Relaxed structures from a DFT study of Fe on Ge's site at the 30° Shockley partial in Ge (Fd-3m)

They can include metastable forms and reference structures, such as a clean host or a free molecule. Learned potentials proposed many of the starting structures, and made any amorphous part.

The defect in the dipole's cell (FeGe575, charge +2, net moment 2 μB), relaxed in r2SCAN with forces of up to 0.24 eV/Å left:
576
Lattice="21.4749 -19.7064 0.976 20.3655 19.7064 -0.8394 0 0 16.0607" pbc="T T T"
Ge 12.51 9.429 -0.35
Ge 28.77 10.252 -0.279
Ge 17.219 6.147 -0.171
Ge 26.493 6.96 -0.19
Ge 19.521 9.417 -0.156
Ge 26.469 9.412 -0.201
Ge 14.848 10.24 -0.225
Ge 21.841 10.232 -0.151
Ge 14.871 12.714 -0.21
Ge 21.94 2.861 -0.058
Ge 17.275 3.687 -0.1
Ge 24.245 3.683 -0.083
Ge 24.186 6.14 -0.14
Ge 19.542 6.957 -0.141
Ge 21.85 12.693 -0.119
Ge 17.214 13.516 -0.129
Ge 24.165 13.513 -0.148
Ge 24.205 15.972 -0.075
Ge 17.284 15.979 -0.039
Ge 19.623 16.807 -0.024
Ge 19.745 -0.415 0.083
Ge 15.196 0.406 0.07
Ge 22.045 0.403 0.059
Ge 12.931 -0.428 0.152
Ge 31.706 -3.541 0.347
Ge 12.968 -2.9 0.287
Ge 26.893 -2.867 0.255
Ge 10.746 -6.302 0.462
Ge 31.65 -6.046 0.495
Ge 10.738 -3.894 0.459
Ge 8.408 -7.021 0.583
Ge 6.14 -2.892 0.698
Fe 34.01 -2.805 0.842
Ge 6.206 -0.407 0.875
Ge 3.948 0.432 0.979
Ge 41.293 -0.427 1.122
Ge 39.006 0.414 1.188
Ge 4.234 2.89 1.21
Ge 6.603 3.694 1.28
Ge 6.651 6.163 1.368
Ge 34.278 -0.483 1.513
Ge 34.563 3.763 1.52
Ge 34.586 6.204 1.556
Ge 9 6.952 1.574
Ge 11.349 10.297 1.622
Ge 11.432 2.814 1.749
Ge 32.261 2.992 1.734
Ge 13.707 6.141 1.738
Ge 29.958 7.009 1.679
Ge 29.942 9.449 1.698
Ge 9.598 -0.651 1.791
Ge 13.751 3.674 1.827
Ge 27.666 6.153 1.806
Ge 16.035 6.961 1.82
Ge 16.024 9.428 1.795
Ge 18.354 10.237 1.847
Ge 25.311 10.226 1.816
Ge 25.311 12.678 1.841
Ge 18.454 2.864 1.932
Ge 25.418 2.865 1.924
Ge 20.769 3.678 1.938
Ge 27.714 3.697 1.862
Ge 20.709 6.137 1.877
Ge 23.023 6.953 1.868
Ge 22.999 9.41 1.853
Ge 18.372 12.7 1.88
Ge 20.698 13.517 1.897
Ge 30.111 -0.397 2.022
Ge 25.557 0.407 2.014
Ge 20.754 15.977 1.981
Ge 23.074 16.808 1.954
Ge 16.284 -0.418 2.131
Ge 23.254 -0.416 2.055
Ge 11.746 0.387 2.132
Ge 18.584 0.407 2.087
Ge 18.766 -16.819 2.21
Ge 21.087 -15.987 2.182
Ge 21.069 -3.689 2.206
Ge 16.421 -2.876 2.225
Ge 23.383 -2.873 2.207
Ge 21.141 -13.527 2.26
Ge 16.528 -12.691 2.32
Ge 23.467 -12.708 2.269
Ge 16.527 -10.238 2.342
Ge 23.485 -10.244 2.3
Ge 18.839 -9.422 2.3
Ge 25.814 -9.43 2.341
Ge 18.815 -6.964 2.283
Ge 25.803 -6.965 2.316
Ge 21.129 -6.148 2.268
Ge 14.126 -3.71 2.292
Ge 28.103 -3.678 2.298
Ge 30.445 -2.83 2.333
Ge 14.172 -6.166 2.35
Ge 28.134 -6.143 2.39
Ge 9.58 -3.007 2.433
Ge 32.255 0.641 2.413
Ge 30.496 -10.265 2.5
Ge 11.896 -9.463 2.463
Ge 11.881 -7.023 2.482
Ge 32.838 -6.912 2.534
Ge 7.253 -6.217 2.609
Ge 35.176 -6.076 2.727
Ge 7.275 -3.777 2.653
Ge 35.28 -3.557 2.796
Ge 7.579 0.381 2.8
Ge 37.654 -2.88 2.973
Ge 2.833 -0.425 2.979
Ge 0.548 0.418 3.047
Ge 37.903 -0.425 3.2
Ge 35.65 0.443 3.339
Ge 7.801 2.829 3.271
Ge 35.705 2.915 3.487
Ge 10.175 6.09 3.617
Ge 33.431 7.009 3.582
Ge 10.172 3.592 3.682
Ge 31.1 3.881 3.706
Ge 31.093 6.29 3.699
Ge 12.509 6.951 3.714
Ge 12.51 9.441 3.66
Ge 28.787 10.236 3.735
Ge 17.212 6.142 3.844
Ge 26.504 6.965 3.821
Ge 26.476 9.418 3.813
Ge 14.841 10.27 3.774
Ge 14.859 12.759 3.789
Ge 14.945 2.856 3.878
Ge 28.871 2.885 3.868
Ge 17.268 3.68 3.917
Ge 24.253 3.681 3.929
Ge 24.197 6.139 3.872
Ge 19.536 6.954 3.875
Ge 19.52 9.416 3.857
Ge 21.841 10.233 3.863
Ge 21.857 12.695 3.893
Ge 17.211 13.524 3.888
Ge 24.175 13.514 3.865
Ge 24.227 15.975 3.935
Ge 28.912 0.413 3.997
Ge 21.949 2.862 3.955
Ge 17.292 15.983 4.006
Ge 19.621 16.811 4.009
Ge 19.794 -0.413 4.083
Ge 26.645 -0.415 4.074
Ge 15.071 0.403 4.118
Ge 22.094 0.405 4.06
Ge 22.222 -16.816 4.185
Ge 17.644 -15.974 4.243
Ge 24.56 -15.985 4.199
Ge 17.594 -3.695 4.232
Ge 24.569 -3.693 4.235
Ge 19.898 -2.871 4.202
Ge 12.763 -0.453 4.23
Ge 17.678 -13.517 4.31
Ge 24.623 -13.522 4.281
Ge 19.992 -12.699 4.276
Ge 26.962 -12.71 4.341
Ge 19.999 -10.239 4.305
Ge 22.319 -9.425 4.303
Ge 15.345 -6.972 4.346
Ge 22.298 -6.964 4.285
Ge 17.652 -6.151 4.291
Ge 24.621 -6.153 4.309
Ge 12.969 -2.902 4.309
Ge 26.89 -2.863 4.269
Ge 13.068 -10.265 4.441
Ge 26.99 -10.239 4.363
Ge 15.368 -9.425 4.359
Ge 29.34 -6.94 4.426
Ge 31.699 -3.587 4.437
Ge 29.329 -9.424 4.48
Ge 10.699 -6.174 4.486
Ge 31.678 -6.08 4.517
Ge 10.68 -3.71 4.491
Ge 8.405 -7.021 4.6
Ge 6.185 -2.923 4.704
Ge 6.402 -0.455 4.821
Ge 34.093 -2.84 4.852
Ge 4.099 0.41 4.944
Ge 32.307 0.647 4.97
Ge 41.236 -0.424 5.183
Ge 4.257 2.879 5.213
Ge 34.445 -0.416 5.299
Ge 38.951 0.423 5.268
Ge 6.616 3.683 5.276
Ge 6.659 6.154 5.372
Ge 34.584 3.787 5.509
Ge 32.288 3 5.624
Ge 34.593 6.221 5.57
Ge 9.003 6.945 5.585
Ge 11.345 10.279 5.643
Ge 29.954 7.014 5.746
Ge 29.942 9.453 5.74
Ge 11.4 2.797 5.779
Ge 13.733 3.658 5.845
Ge 13.695 6.132 5.755
Ge 27.66 6.157 5.828
Ge 16.025 6.961 5.828
Ge 16.017 9.434 5.797
Ge 25.309 10.223 5.831
Ge 30.258 -0.365 5.936
Ge 18.459 2.864 5.942
Ge 25.413 2.867 5.947
Ge 20.771 3.68 5.949
Ge 27.707 3.701 5.871
Ge 20.711 6.138 5.887
Ge 23.025 6.952 5.877
Ge 22.998 9.409 5.866
Ge 18.352 10.231 5.859
Ge 18.375 12.694 5.891
Ge 25.306 12.674 5.863
Ge 20.702 13.515 5.908
Ge 20.771 15.975 5.995
Ge 23.092 16.809 5.964
Ge 16.321 -0.42 6.096
Ge 23.226 -0.417 6.103
Ge 18.613 0.408 6.068
Ge 25.518 0.409 6.078
Ge 18.76 -16.811 6.24
Ge 21.082 -15.982 6.207
Ge 21.069 -3.689 6.222
Ge 16.424 -2.877 6.23
Ge 23.382 -2.873 6.223
Ge 21.139 -13.521 6.279
Ge 16.535 -12.682 6.331
Ge 23.464 -12.701 6.288
Ge 23.487 -10.237 6.316
Ge 18.841 -9.418 6.317
Ge 18.814 -6.962 6.303
Ge 25.811 -6.956 6.332
Ge 21.127 -6.147 6.287
Ge 14.132 -3.714 6.312
Ge 28.111 -3.66 6.314
Ge 11.573 0.361 6.253
Ge 16.53 -10.231 6.358
Ge 25.817 -9.423 6.359
Ge 11.885 -7.027 6.446
Ge 14.178 -6.169 6.358
Ge 28.143 -6.132 6.404
Ge 30.447 -2.802 6.373
Ge 30.494 -10.275 6.516
Ge 11.897 -9.466 6.452
Ge 32.835 -6.941 6.572
Ge 7.245 -6.223 6.63
Ge 9.548 -2.998 6.581
Ge 7.252 -3.785 6.704
Ge 35.179 -6.151 6.786
Ge 35.228 -3.683 6.897
Ge 2.904 -0.423 6.939
Ge 7.391 0.417 6.923
Ge 37.588 -2.884 6.982
Ge 0.616 0.418 7.022
Ge 9.529 -0.645 7.253
Ge 37.746 -0.416 7.255
Ge 7.763 2.849 7.305
Ge 35.444 0.448 7.393
Ge 35.656 2.915 7.501
Ge 10.164 6.088 7.638
Ge 33.432 7.013 7.6
Ge 10.152 3.595 7.705
Ge 31.155 3.705 7.71
Ge 31.137 6.166 7.71
Ge 12.502 6.942 7.733
Ge 12.509 9.425 7.679
Ge 26.493 6.96 7.839
Ge 26.47 9.412 7.829
Ge 14.848 10.235 7.799
Ge 28.77 10.252 7.752
Ge 14.877 12.706 7.818
Ge 14.959 2.856 7.889
Ge 28.867 2.893 7.878
Ge 17.275 3.687 7.926
Ge 24.243 3.684 7.945
Ge 17.218 6.148 7.851
Ge 24.186 6.14 7.889
Ge 19.541 6.956 7.888
Ge 19.521 9.417 7.872
Ge 21.841 10.231 7.878
Ge 21.85 12.692 7.911
Ge 17.216 13.514 7.898
Ge 24.165 13.512 7.883
Ge 29.07 0.445 7.957
Ge 21.939 2.861 7.971
Ge 17.28 15.975 7.995
Ge 24.207 15.971 7.959
Ge 19.619 16.806 8.011
Ge 19.744 -0.415 8.111
Ge 26.763 -0.41 8.059
Ge 15.196 0.406 8.099
Ge 22.044 0.403 8.088
Ge 22.238 -16.816 8.194
Ge 24.573 -15.988 8.204
Ge 17.584 -3.692 8.247
Ge 24.57 -3.687 8.249
Ge 19.888 -2.872 8.216
Ge 12.931 -0.428 8.182
Ge 17.614 -15.983 8.265
Ge 17.664 -13.523 8.329
Ge 24.63 -13.525 8.29
Ge 19.983 -12.705 8.294
Ge 19.998 -10.243 8.321
Ge 22.318 -9.426 8.32
Ge 22.302 -6.964 8.3
Ge 17.641 -6.15 8.308
Ge 24.625 -6.149 8.323
Ge 12.969 -2.9 8.317
Ge 26.894 -2.864 8.283
Ge 26.969 -12.72 8.351
Ge 26.99 -10.247 8.377
Ge 15.363 -9.429 8.376
Ge 15.334 -6.977 8.365
Ge 29.329 -6.945 8.444
Ge 13.051 -10.246 8.459
Ge 29.326 -9.43 8.495
Ge 10.747 -6.304 8.493
Ge 31.665 -6.09 8.542
Ge 10.739 -3.896 8.49
Ge 31.666 -3.594 8.477
Ge 8.409 -7.022 8.614
Ge 6.142 -2.893 8.732
Ge 34.034 -2.834 8.906
Ge 6.206 -0.408 8.906
Ge 3.948 0.43 9.012
Ge 41.294 -0.428 9.152
Ge 39.007 0.414 9.223
Ge 4.233 2.888 9.241
Ge 6.6 3.69 9.311
Ge 34.265 -0.395 9.407
Ge 6.648 6.157 9.399
Ge 34.564 3.762 9.552
Ge 34.586 6.202 9.589
Ge 8.996 6.942 9.605
Ge 29.957 7.011 9.713
Ge 29.942 9.45 9.731
Ge 11.344 10.269 9.659
Ge 9.599 -0.652 9.822
Ge 11.431 2.812 9.779
Ge 32.258 2.993 9.764
Ge 13.707 6.138 9.767
Ge 27.664 6.156 9.837
Ge 16.037 6.952 9.845
Ge 16.027 9.415 9.817
Ge 25.311 10.225 9.846
Ge 13.751 3.672 9.856
Ge 27.709 3.701 9.892
Ge 20.708 6.138 9.906
Ge 23.022 6.952 9.897
Ge 22.999 9.409 9.883
Ge 18.353 10.232 9.876
Ge 18.373 12.695 9.909
Ge 25.311 12.677 9.872
Ge 20.697 13.514 9.927
Ge 25.548 0.41 10.044
Ge 18.453 2.866 9.961
Ge 25.414 2.867 9.954
Ge 20.768 3.679 9.968
Ge 20.748 15.975 10.014
Ge 23.071 16.806 9.988
Ge 23.249 -0.416 10.085
Ge 30.092 -0.394 10.051
Ge 18.584 0.409 10.117
Ge 18.765 -16.819 10.243
Ge 21.086 -15.989 10.214
Ge 21.064 -3.689 10.233
Ge 23.376 -2.873 10.231
Ge 16.284 -0.418 10.161
Ge 11.747 0.385 10.163
Ge 21.141 -13.528 10.291
Ge 23.466 -12.71 10.3
Ge 23.483 -10.246 10.33
Ge 18.838 -9.422 10.33
Ge 18.814 -6.965 10.313
Ge 25.799 -6.968 10.347
Ge 21.127 -6.148 10.297
Ge 14.127 -3.71 10.323
Ge 28.082 -3.681 10.335
Ge 16.421 -2.876 10.255
Ge 16.527 -12.691 10.352
Ge 16.527 -10.239 10.374
Ge 25.811 -9.433 10.372
Ge 14.173 -6.166 10.381
Ge 28.127 -6.148 10.424
Ge 30.403 -2.823 10.411
Ge 32.243 0.636 10.406
Ge 30.491 -10.278 10.533
Ge 11.897 -9.464 10.498
Ge 11.881 -7.024 10.515
Ge 9.582 -3.009 10.464
Ge 32.837 -6.952 10.587
Ge 7.253 -6.218 10.64
Ge 7.277 -3.778 10.685
Ge 35.187 -6.172 10.792
Ge 7.578 0.378 10.831
Ge 35.233 -3.707 10.9
Ge 37.602 -2.906 10.987
Ge 2.831 -0.427 11.011
Ge 0.544 0.413 11.08
Ge 37.891 -0.45 11.221
Ge 35.63 0.38 11.342
Ge 7.8 2.826 11.302
Ge 35.696 2.868 11.505
Ge 10.173 6.082 11.649
Ge 33.432 6.998 11.618
Ge 10.17 3.586 11.713
Ge 31.099 3.877 11.736
Ge 31.092 6.285 11.732
Ge 12.507 6.937 11.748
Ge 12.509 9.421 11.697
Ge 26.475 9.419 11.844
Ge 14.85 10.222 11.812
Ge 28.786 10.236 11.767
Ge 14.878 12.686 11.824
Ge 14.945 2.856 11.909
Ge 28.865 2.889 11.897
Ge 17.268 3.679 11.948
Ge 17.212 6.141 11.875
Ge 24.196 6.14 11.903
Ge 19.536 6.954 11.905
Ge 26.503 6.966 11.853
Ge 19.52 9.415 11.888
Ge 21.84 10.232 11.893
Ge 21.857 12.693 11.924
Ge 17.209 13.507 11.92
Ge 24.175 13.512 11.895
Ge 28.901 0.419 12.027
Ge 21.947 2.863 11.986
Ge 24.252 3.681 11.96
Ge 17.254 15.968 12.026
Ge 24.227 15.974 11.965
Ge 19.596 16.803 12.038
Ge 19.792 -0.412 12.115
Ge 26.635 -0.414 12.102
Ge 15.072 0.403 12.149
Ge 22.092 0.406 12.092
Ge 22.217 -16.821 12.217
Ge 24.556 -15.989 12.231
Ge 19.897 -2.871 12.232
Ge 17.631 -15.991 12.275
Ge 17.671 -13.531 12.341
Ge 24.62 -13.526 12.312
Ge 19.985 -12.708 12.306
Ge 19.994 -10.246 12.335
Ge 22.314 -9.43 12.333
Ge 22.292 -6.969 12.315
Ge 17.651 -6.152 12.322
Ge 24.613 -6.157 12.337
Ge 17.593 -3.695 12.262
Ge 24.547 -3.697 12.261
Ge 12.97 -2.902 12.34
Ge 26.857 -2.865 12.292
Ge 12.764 -0.453 12.261
Ge 26.959 -12.715 12.371
Ge 26.985 -10.245 12.394
Ge 15.368 -9.427 12.39
Ge 15.345 -6.974 12.377
Ge 13.069 -10.273 12.475
Ge 29.324 -9.433 12.512
Ge 29.332 -6.95 12.457
Ge 10.699 -6.174 12.517
Ge 10.682 -3.71 12.522
Ge 31.674 -3.603 12.485
Ge 8.405 -7.021 12.632
Ge 31.67 -6.098 12.556
Ge 6.184 -2.924 12.734
Ge 34.068 -2.882 12.923
Ge 6.401 -0.457 12.852
Ge 4.098 0.408 12.975
Ge 32.308 0.615 12.976
Ge 41.226 -0.433 13.213
Ge 4.255 2.877 13.244
Ge 34.443 -0.455 13.326
Ge 38.933 0.401 13.295
Ge 6.615 3.68 13.306
Ge 6.656 6.15 13.403
Ge 34.585 3.745 13.539
Ge 32.285 2.972 13.645
Ge 34.595 6.191 13.603
Ge 9 6.939 13.615
Ge 11.339 10.269 13.675
Ge 11.4 2.796 13.81
Ge 13.696 6.127 13.789
Ge 29.954 7.012 13.778
Ge 16.021 9.419 13.84
Ge 29.942 9.451 13.772
Ge 13.734 3.655 13.878
Ge 27.706 3.702 13.903
Ge 20.711 6.138 13.919
Ge 27.659 6.157 13.859
Ge 16.028 6.951 13.867
Ge 23.024 6.952 13.909
Ge 22.997 9.409 13.897
Ge 18.353 10.229 13.892
Ge 25.309 10.222 13.862
Ge 18.375 12.692 13.925
Ge 25.305 12.674 13.893
Ge 20.701 13.512 13.939
Ge 30.248 -0.379 13.952
Ge 18.459 2.865 13.975
Ge 25.413 2.866 13.978
Ge 20.771 3.68 13.981
Ge 20.763 15.972 14.018
Ge 23.086 16.808 13.99
Ge 16.322 -0.42 14.127
Ge 23.226 -0.418 14.135
Ge 18.612 0.408 14.1
Ge 25.519 0.409 14.112
Ge 21.071 -15.991 14.238
Ge 18.747 -16.83 14.271
Ge 21.133 -13.53 14.31
Ge 23.458 -12.707 14.319
Ge 23.48 -10.243 14.346
Ge 18.838 -9.424 14.347
Ge 18.811 -6.966 14.333
Ge 21.125 -6.15 14.317
Ge 14.133 -3.714 14.343
Ge 21.065 -3.691 14.254
Ge 28.066 -3.671 14.327
Ge 16.425 -2.877 14.261
Ge 23.377 -2.874 14.255
Ge 11.573 0.36 14.285
Ge 16.53 -12.693 14.361
Ge 16.527 -10.24 14.388
Ge 25.811 -9.43 14.389
Ge 25.801 -6.964 14.36
Ge 14.178 -6.169 14.389
Ge 28.13 -6.139 14.431
Ge 30.385 -2.819 14.391
Ge 30.49 -10.283 14.547
Ge 11.897 -9.467 14.482
Ge 11.885 -7.028 14.477
Ge 32.829 -6.954 14.61
Ge 9.547 -2.998 14.611
Ge 7.244 -6.222 14.661
Ge 7.252 -3.785 14.734
Ge 35.188 -6.197 14.793
Ge 35.17 -3.751 14.979
Ge 37.55 -2.912 15.021
Ge 2.901 -0.424 14.968
Ge 0.611 0.415 15.05
Ge 7.391 0.417 14.954
Ge 9.529 -0.645 15.283
Ge 37.738 -0.444 15.289
Ge 7.764 2.85 15.336
Ge 35.422 0.364 15.463
Ge 35.639 2.864 15.545
Ge 33.434 7.005 15.625
Ge 10.153 3.596 15.736
Ge 31.16 3.692 15.735
Ge 10.165 6.09 15.668
Ge 31.14 6.157 15.738
Ge 12.502 6.944 15.765
Ge 14.96 2.856 15.921
Ge 28.869 2.888 15.906
Ge 29.085 0.442 15.988
Ge 26.773 -0.412 16.088
Ge 22.235 -16.819 16.223
Ge 24.571 -15.99 16.233
Ge 19.889 -2.873 16.25
Ge 17.597 -16.005 16.296
Ge 24.628 -13.527 16.32
Ge 19.976 -12.714 16.324
Ge 22.299 -6.967 16.33
Ge 17.641 -6.151 16.339
Ge 17.585 -3.693 16.28
Ge 24.568 -3.688 16.282
Ge 17.655 -13.538 16.359
Ge 26.968 -12.721 16.381
Ge 19.993 -10.25 16.351
Ge 26.988 -10.247 16.406
Ge 15.362 -9.432 16.405
Ge 22.315 -9.429 16.35
Ge 15.334 -6.978 16.395
Ge 24.623 -6.151 16.353
Ge 13.052 -10.251 16.487
Ge 29.325 -9.428 16.523
Ge 29.327 -6.943 16.467
